First-principles data

NiMoP8 (space group P-31c, no. 163) (r2SCAN lattice parameters and atomic positions) was studied in PBEsol + Boltzmann transport with a constant mean free path (remark: not checked against measurements), where its Δρ⊥/ρ0 (orbital, averaged over three axes, Bλ = 100 T·nm) equals 3.8 %, its Δρ⊥/ρ0 (orbital, averaged over three axes, Bλ = 1000 T·nm) equals 100 %, its longitudinal orbital MR (three-axis average, field × mean free path = 100 T nm) equals 1.6 % and its longitudinal orbital MR (three-axis average, field × mean free path = 1000 T nm) equals 28 %.

Ni3P (space group I-4) (r2SCAN structure) was studied in HSE06 + Boltzmann transport with a constant mean free path (remark: not checked against measurements), where its Δρ⊥/ρ0 (orbital, averaged over three axes, Bλ = 100 T·nm) equals 2.7 %, its Δρ⊥/ρ0 (orbital, averaged over three axes, Bλ = 1000 T·nm) equals 73 %, its longitudinal orbital MR (three-axis average, field × mean free path = 100 T nm) equals 0.94 % and its longitudinal orbital MR (three-axis average, field × mean free path = 1000 T nm) equals 22 %.